Computed values

Calculations on the gas-phase reaction TeHPh → Te + C6H6 with transition-state theory on CCSD(T)//PBE0-D3(BJ) (remark: not checked against measurements; the products need a change of spin) yield a log10 of the high-pressure rate constant in s⁻¹ (200 °C) of -2.2, a log10 of the high-pressure rate constant in s⁻¹ (300 °C) of 0.5 and a log10 of the high-pressure rate constant in s⁻¹ (400 °C) of 2.3.
Calculations on an In atom (bonded to 5 O; 3.26 Å from the defect) at interstitial H (charge +1; as a hydroxyl; nearest metals Zn at 2.5 Å, Zn at 2.6 Å, In at 2.8 Å, Zn at 2.9 Å and Zn at 3.0 Å) in amorphous In-Ga-Zn oxide (In:Ga:Zn = 2:1:2) with LAK on r2SCAN geometries (remark: such values missed their lab check, which had only other elements; a learned potential made the glass) yield a quadrupole coupling C_Q of ¹¹⁵In of -95 MHz.
Calculations on the reaction Ru(EtCp)(dmpd) → C14H19Ru* + H* (by C-H scission; Ru(EtCp)(dmpd) = (2,4-dimethylpentadienyl)(ethylcyclopentadienyl)ruthenium) at a full inhibitor layer of bis(dimethylamino)dimethylsilane (bound by SiMe2(NMe2)2 → SiC6H17N2* + ½ H2; 1.9 per nm²) on Ru (0001), bare (in-plane cell area 1.57 nm², pressure of the gas 10 Pa) with transition-state theory on r2SCAN+rVV10 (remark: not checked against measurements; an unconfirmed saddle; the inhibitors move aside, over an unknown barrier; with estimated vibrations) yield a Arrhenius activation energy of the reaction from the adsorbed state (250 °C) of 0.88 eV, a log10 of the prefactor of the reaction from the adsorbed state in s⁻¹ (250 °C) of 14.0, a log10 of the rate constant of the reaction from the adsorbed state in s⁻¹ (250 °C) of 5.5, a log10 of the reverse rate constant in s⁻¹ (250 °C) of 6.1 and a log10 of the reaction probability per collision (250 °C) of -6.6.
With ωB97M-V/C-PCM//B3LYP-D4, we obtain for the aqueous oxidation of the Si-H bond of SiHF2-H by peracetic acid (3 further explicit waters, etchant at 1 mol/L, multistep oxidation) (remark: this method missed its lab check) a Gibbs energy of the reactant complex relative to the separated reactants (25 °C) of 26.6 kJ/mol, a Gibbs energy of the first transition state relative to the separated reactants (Si-O forms and H transfer, 25 °C) of 32.6 kJ/mol, a Gibbs energy of the intermediate relative to the separated reactants (adduct, 25 °C) of 41.6 kJ/mol, a Gibbs energy of the second transition state relative to the separated reactants (H-O forms, Si-H breaks, O-O breaks and H transfer, 25 °C) of 88.8 kJ/mol and a Gibbs energy of the product complex relative to the separated reactants (25 °C) of -434.1 kJ/mol.
With r2SCAN+rVV10, we obtain for MoF6 on dimer-reconstructed diamond(100) (2×1) with a single H on each dimer atom (non-dissociative adsorption, θ = 0.99 nm⁻²) (remark: the gap nearly closes, so it's sensitive to the cell and method) a shortest nonbonded distance from adsorbate Mo to surface H of 3.15 Å and a largest change in Mo-F bond length on adsorption of 0.031 Å.
Calculations on the reaction SiH2Cl* → SiHCl* + H* on Si-terminated Mo3Si(110) with rev-vdW-DF2 (remark: this method missed its lab check) yield an activation barrier from the adsorbed reactant of 0.12 eV.
Calculations on SiCl2I2(ads) → SiClI2(ads) + Cl(ads) on Si-terminated PtSi(011) (axes b < a < c) with harmonic transition-state theory on optB88-vdW//rev-vdW-DF2 (remark: the same calculation in rev-vdW-DF2 missed its lab check on barriers; a bond is so stretched that an adsorbate may be little more than its pieces; further bonds break past the saddle) yield a log10 of the backward rate constant in s⁻¹ (300 °C, per site at unit coverages) of -5.6.
With r2SCAN-D4//ωB97X-D3(BJ), we obtain for MoH(CO)2 → Mo(CO)2 + H (gas phase) (remark: not checked against measurements; a ground state's spin is unsure) a bond dissociation energy at 0 K of 2.78 eV.
Calculations on cyclo[C(CHCH3)CHCHCHCH] adsorbed on Rh(111) with r2SCAN+rVV10//rev-vdW-DF2 (remark: the same calculation in rev-vdW-DF2 missed its lab check; the slab's lower magnetic state isn't used) yield an adsorption energy (negative if bound) of -4.16 eV and a formation energy (against CH4(g) and H2(g)) of 5.18 eV.
Calculations on the reaction Ni* + 2 Cl* + 2 PEt3(g) → Ni vacancy + NiCl2(PEt3)2(g) at a top Ni atom (originally bonded to 5 Cl) on NiCl2(10-14) slab (in-plane supercell area: 1.44 nm2) with r2SCAN+rVV10 (remark: not checked against measurements; another spin state is close in energy) yield an overall reaction energy per atom removed of -0.11 eV.
Calculations on a Ga atom (bonded to 6 O; 3.16 Å from the defect) at interstitial H (charge +1; as a hydroxyl; nearest metals Ga at 2.4 Å, Zn at 2.6 Å, In at 2.7 Å, Ga at 2.8 Å and In at 2.9 Å) in amorphous In-Ga-Zn oxide (In:Ga:Zn = 2:2:1) with LAK on r2SCAN geometries (remark: such values missed their lab check; a learned potential made the glass) yield a quadrupole coupling C_Q of ⁷¹Ga of -3.1 MHz.
With harmonic transition-state theory on optB88-vdW//rev-vdW-DF2, we obtain for the surface reaction Ir(CH2CHCH2)3(ads) + O(ads) → Ir(CH2CHCH2)2(CH2CHCH)(ads) + OH(ads) on Ir(111) (remark: the same calculation in rev-vdW-DF2 missed its lab check on barriers) a log10 of the forward rate constant in s⁻¹ (200 °C, per site at unit coverages) of 4.4, a log10 of the forward rate constant in s⁻¹ (300 °C, per site at unit coverages) of 5.9, a log10 of the forward rate constant in s⁻¹ (400 °C, per site at unit coverages) of 7.0 and a log10 of the backward rate constant in s⁻¹ (300 °C, per site at unit coverages) of -12.7.